{"compound": "Ta-Ru-Au compound Ta2RuAu", "space_group": "Pmma", "method": "r2SCAN meta-GGA", "average volume per atom [Å^3/atom]": 17}
{"compound": "Ca6FeCrN6 (calcium iron chromium nitride)", "space_group": "Amm2", "method": "r2SCAN meta-GGA", "crystallographic density Dx [g/cc]": 3.35, "E_compound − E_competing phases [meV per atom]": 17, "atomization energy per atom [eV atom⁻¹]": 4.53}
{"compound": "CuVS3 (copper vanadium sulfide)", "space_group": "Pnma", "system": "temperature: 300", "method": "Boltzmann equation in PET-MAD, on a structure that the potential relaxed and DFT didn't", "wave-like tunneling fraction of κL at 300 K from the Boltzmann transport equation with a machine learning potential [%]": 5.93, "relative weight of the four-phonon channel in the scattering of phonons that carry heat, from MLIP-based Boltzmann transport at 300 K [%]": 10.0, "phonon MFP at 50% of cumulative κL at 300 K from the Boltzmann transport equation with an MLIP [nm]": 21.5, "κ_lat (a axis, 300 K, MLIP-BTE) [W m⁻¹ K⁻¹]": 1.76, "lattice thermal conductivity along the b axis at 300 K from the Boltzmann transport equation with a machine-learning potential [W m⁻¹ K⁻¹]": 4.66, "lattice thermal conductivity along [001] at 300 K obtained by solving the BTE with MLIP force constants [W m⁻¹ K⁻¹]": 1.59}
{"compound": "Mn2O3 (manganese oxide)", "space_group": "Pbcn", "system": "(111) facet", "method": "r2SCAN meta-GGA", "work function [eV]": 5.6}
{"compound": "ScGeSe", "space_group": "P4/nmm", "method": "r2SCAN meta-GGA", "shear modulus μ [GPa]": 49, "elastic modulus (E) [GPa]": 124}
{"compound": "Ta-Ir-Ga compound Ta3Ir4Ga", "space_group": "P2/m", "method": "r2SCAN meta-GGA", "magnetic moment [Bohr magnetons per atom]": 0.0}
{"compound": "Cr2GeO6", "space_group": "Cmmm", "method": "r2SCAN meta-GGA", "bulk modulus K [GPa]": 252}
{"compound": "CaMgS2 (calcium magnesium sulfide)", "space_group": "Pmmn", "method": "r2SCAN meta-GGA", "crystallographic density Dx [g/cc]": 2.62, "E_compound − E_competing phases [meV per atom]": 35, "atomization energy per atom [eV atom⁻¹]": 4.46}
{"compound": "YHfF7", "space_group": "P21", "method": "HSE06 hybrid DFT", "calculated band gap [eV]": 9.2}
{"compound": "YZrAs2 (yttrium zirconium arsenide)", "space_group": "R-3m", "method": "phonons alone in r²SCAN, at 300 K", "electron λ_mfp (300 K, r2SCAN) [nm]": 5.8}
{"compound": "CuBe3AlO5", "space_group": "R3m", "system": "(11-20) surface", "method": "r2SCAN meta-GGA", "specific surface energy [J m-2]": 1.6}
{"compound": "Pd-Pt-Hg-Bi compound PdPtHg2Bi2", "space_group": "P-1", "method": "r²SCAN+rVV10", "shear modulus μ [GPa]": 22, "elastic modulus (E) [GPa]": 60}
{"compound": "Ag8MnIn7Te12Se3I", "space_group": "P1", "method": "r²SCAN+rVV10", "largest site-resolved magnetic moment [Bohr magnetons]": 4.33, "volume magnetization μ0M [T]": 0.00, "min(E_non-FM) − EFM [meV per magnetic atom]": -5}
{"compound": "BaSrCaTeO6", "space_group": "R3", "system": "(01-12) facet", "method": "r2SCAN meta-GGA", "specific surface energy [J m-2]": 1.2}
{"compound": "UZr7B16 (uranium zirconium boride)", "space_group": "P6/mmm", "method": "r2SCAN meta-GGA", "magnetic moment [Bohr magnetons per atom]": 0.0}
{"compound": "LiAl2SbTe2", "space_group": "I-4m2", "system": "(001) facet", "method": "HSE06, as a correction to r²SCAN+rVV10", "HSE06 ionization potential [eV]": 4.18, "depth of the HSE06 conduction band edge below the vacuum level at the most stable surface [eV]": 2.14}
{"compound": "NaInAl2Se4 (sodium indium aluminum selenide)", "space_group": "I422", "method": "r²SCAN+rVV10", "crystallographic density Dx [g/cc]": 4.37, "E_compound − E_competing phases [meV per atom]": 47, "atomization energy per atom [eV atom⁻¹]": 3.74}
{"compound": "V4InB4", "space_group": "Immm", "method": "r2SCAN meta-GGA", "crystallographic density Dx [g/cc]": 6.28, "atomization energy per atom [eV atom⁻¹]": 5.84, "Fermi-level density of states [per eV per atom]": 0.385}
{"compound": "Mg9In14GeS32", "space_group": "Cmm2", "system": "(110) facet", "method": "r2SCAN meta-GGA", "valence band maximum below the vacuum level [eV]": 6.1}
{"compound": "Nb4AlC2 (niobium aluminum carbide)", "space_group": "Cmcm", "method": "HSE06 hybrid DFT", "calculated band gap [eV]": 0.0}
{"compound": "FeAlN (iron aluminum nitride)", "space_group": "P4/mmm", "method": "r2SCAN meta-GGA", "crystallographic density Dx [g/cc]": 5.50, "E_compound − E_competing phases [meV per atom]": 345, "atomization energy per atom [eV atom⁻¹]": 5.09, "Fermi-level density of states [per eV per atom]": 0.28}
{"compound": "TiSn3O8 (titanium tin oxide)", "space_group": "P2", "method": "r²SCAN+rVV10", "heat of formation [eV atom⁻¹]": -2.3}
{"compound": "Ta36InSi17C18", "space_group": "Cm", "method": "r2SCAN meta-GGA", "heat of formation [eV atom⁻¹]": -0.5}
{"compound": "ThNi2Si2", "space_group": "I4/mmm", "system": "(112) surface, no spin", "method": "r2SCAN meta-GGA", "work function [eV]": 4.1}